DFT results

## Mo2ReSnS8 in Pmm2, Pmm2 order with 0% unlike pairs
r2SCAN+D3(BJ) results
computed band gap: 0.00 eV

## Au3Cu in P6_3/mmc
rMS-RPBEl results
density of states within about 0.2 eV of the Fermi level: 0.274 states/eV per atom
energy relative to the Pm-3m structure: 8.30 meV/atom

## Ti2Pt2Se7Te in P3m1
MS0 results
computed band gap: 0.00 eV

## Ag2Au6Mn in C2/m, (100) biaxial strain, ε = -1.2%
PET-OMat-S (machine-learned potential) results
energy relative to the unstrained cell: 2.024 meV/atom
mean in-plane stress, positive in tension: -1.524 GPa

## CSi3Sn4 in Amm2, (001) biaxial strain, ε = +0.5%
DFT-PBEsol results
density of states within about 0.2 eV of the Fermi level: 0.116 states/eV per atom
energy relative to the unstrained cell: 0.373 meV/atom
mean in-plane stress, positive in tension: 0.501 GPa

## Cd2S3Zn in Cc
DFT-PBEsol results
computed band gap: 1.26 eV

## STaTe in F-43m
DFT-r2SCAN results
density: 7.611 g/cm³
mean distance to the nearest neighbour: 2.585 Å
lattice constant a: 10.59 Å
mean distance from the Ta site to its 3 nearest neighbours: 2.419 Å

## As4Ca3Cd2 in C2/m
DFT-PBEsol results
elastic Debye temperature: 276.9 K